Simulation summary

ilmenite CdO3Sn (R-3), Re substitutional on Cd, 1 in every 8 substituted
functional: MS-PBEl
remark: doubtful: it includes the strain energy of another functional's geometry
substitutional energy: 3.79 eV

CrFrSe2 (R-3m)
functional: OFR2
remark: doubtful: it includes the strain energy of another functional's geometry
heat of formation: -0.87 eV/atom

Na5NpO6 (C2/m), neutral O vacancy (site 2 of 2), 36 atoms per supercell
functional: PBE0-1/3
computed HOMO-LUMO energy gap ΔE_HL: 3.755 eV
M_tot per cell: 2 Bohr magnetons
maximum local spin moment: 1.025 Bohr magnetons

AlAuCa (P-62m), (10-10) face, 18.5 Å thick film
functional: DFT (PBEsol)
E_vac − E_F: 2.77 eV

AuIr2Si2 (I4/mmm)
functional: DFT (PBEsol)
average DOS within approximately ±0.2 eV of the Fermi level: 0.189 states/eV per atom
VRH shear modulus G: 74.46 GPa
Young's modulus (Voigt–Reuss–Hill average): 199.6 GPa
elastic stiffness coefficient c11: 256.4 GPa
elastic stiffness coefficient c12: 175.6 GPa
elastic stiffness coefficient c13: 163.7 GPa

Au4Ta (I4/mmm)
functional: SCAN+rVV10
average DOS within approximately ±0.4 eV of the Fermi level: 0.403 states/eV per atom

AuIn6Ni2Pd (Pm)
functional: DFT-LDA
average DOS within approximately ±0.4 eV of the Fermi level: 0.289 states/eV per atom

Cd2HgMgSe4 (I-42m)
functional: r2SCAN meta-GGA
a-axis length: 6.091 Å
lattice constant c: 12.22 Å

C4N4PtRb2 (Imma), P substitutional on N (2-fold site), 1 in every 16 substituted
functional: B1WC
computed largest energy gap near the Fermi level: 3.531 eV
computed HOMO-LUMO energy gap ΔE_HL: 3.531 eV

As3Ca2Pd6 (P31m)
functional: r2SCAN meta-GGA
a-axis length: 7.350 Å
lattice constant c: 4.354 Å

BeZn3Te4 (I-42m), (100) surface, 8.9 Å film
functional: DFT (PBEsol)
E_surf: 0.91 J/m²

HfTa3V8 (P3m1), Bi substituting for Ta (next to 4 Ta and 12 V), 16.7% Bi
functional: r2SCAN meta-GGA
a-axis length: 5.108 Å
lattice constant c: 8.182 Å
average distance from the dopant site to its 16 nearest neighbors: 3.041 Å
ΔV_atom/V_atom: 1.473 %

NbV5W4 (P4/mmm), (101) face, 12.0 Å thick film
functional: r²SCAN+SOC
average DOS within approximately ±0.2 eV of the Fermi level: 0.884 states/eV per atom

Cu3AsS4 (I-42m), Hg substituting for Cu (site 1 of 2), 1 in 15
functional: PBEsol+D3
remark: doubtful: it includes the strain energy of another functional's geometry
substitutional energy: 0.78 eV

H2NaO4S2 (C2), Se substitutional on S (2-fold site), 1 in every 8 substituted
functional: DFT-LDA
remark: doubtful: it includes the strain energy of another functional's geometry
substitutional energy: 0.38 eV

Co4Fe4Ni5 (I4/m), neutral Co vacancy, 26 atoms per supercell
functional: DFT (PBEsol)
average DOS within approximately ±0.4 eV of the Fermi level: 0.965 states/eV per atom
spin polarization around the Fermi energy: -54.19 %
M_tot per cell: 39.26 Bohr magnetons
maximum local spin moment: 2.760 Bohr magnetons

AlInMg (P4/nmm), neutral In vacancy, 54 atoms per supercell
functional: mBEEF
remark: doubtful
average DOS within approximately ±0.4 eV of the Fermi level: 0.450 states/eV per atom

B2C2Sr (I4/mcm)
functional: r2SCAN meta-GGA
heat of formation: -0.42 eV/atom

PPd6Sb2 (P-62m), (10-10) face, 18.0 Å thick film
functional: HSEsol
average DOS within approximately ±0.2 eV of the Fermi level: 0.343 states/eV per atom

ZrCd3 (Pm-3m)
functional: DFT-LDA
average DOS within approximately ±0.4 eV of the Fermi level: 0.769 states/eV per atom

LaIr4B4 (P42/n), (001) surface, 5.9 Å film
functional: MACE-MPA-0 (machine-learned potential)
E_surf: 1.98 J/m²

O7SeTe2, vanadium substitutional on Te in a sheet, 1 in every 8 substituted
functional: mBEEF
ionisation energy: 7.74 eV

Se4SnZn3 (I-42m)
functional: DFT (PBEsol)
a-axis length: 5.934 Å
lattice constant c: 11.62 Å
mass density: 5.117 g/cm^3
mean nearest-neighbour distance: 2.507 Å
average distance d_avg from Zn to the 4 nearest atoms: 2.469 Å

CHf6N (P-31c), neutral C self-interstitial, 32-site supercell, all Δμ = 0 relative to the elemental phases
functional: HSE06 hybrid DFT
remark: doubtful: it includes the strain energy of another functional's geometry
formation enthalpy: -1.51 eV

α-cristobalite O2Si (P41212), (101) face, 12.3 Å thick film
functional: PET-MAD-S 1.6+D3(BJ) (machine-learned potential)
E_surf: 0.77 J/m²
lab value: O2Si (phase not stated): mean surface energy = 0.2577 J/m² (powder, filler surface in air, sum of dispersion and polar components, gravimetric wetting measurement)

wolframite-type InO4V, Hf substitutional on In, 1 in every 4 substituted
functional: DFT (PBEsol)
computed largest energy gap near the Fermi level: 1.810 eV
computed HOMO-LUMO energy gap ΔE_HL: 0.000 eV

ordered Ge0.6Si0.4 (I-4m2), neutral Ge vacancy (site 3 of 4), 30 atoms per supercell
functional: HSE06 hybrid DFT
computed largest energy gap near the Fermi level: 0.221 eV
computed HOMO-LUMO energy gap ΔE_HL: 0.000 eV
lab value: Ge0.6Si0.4 (alloy, amorphous): optical gap = 1.41 eV (film, hydrogenated alloy)

GeSb4SnTe8 (C2/m), freestanding sheet, 1L
functional: DFT-LDA
electron affinity χ: 4.21 eV

Ba2SiO4 (P21/m), (010) surface, 5.7 Å film
functional: HSE06 hybrid DFT
computed minimum direct band gap: 4.396 eV

BeCN2 (I-42d), (110) face, 10.9 Å thick film
functional: DFT-LDA
ionisation energy: 6.62 eV

C (Fd-3m)
functional: PET-OMAD-S (machine-learned potential)
VRH shear modulus G: 471.1 GPa
Young's modulus (Voigt–Reuss–Hill average): 1031 GPa
elastic stiffness coefficient c11: 960.4 GPa
elastic stiffness coefficient c12: 155.8 GPa
elastic stiffness coefficient c44: 523.4 GPa
Poisson's ratio ν_H in the Hill approximation: 0.095
lab value: shear modulus = 534 GPa (diamond, natural diamond), Young's modulus = 1000 GPa (diamond, type IIa), C11 = 1076 GPa (diamond, single crystal, 298 K, adiabatic), C12 = 124.7 GPa (diamond, single crystal, 250.2 K), C44 = 566 GPa (diamond, single crystal, 298 K), Poisson's ratio = 0.07 (diamond, indenter)

AuCsTe, (001)-oriented slab, ~14 Å thick
functional: HSE06 hybrid DFT
computed minimum direct band gap: 1.881 eV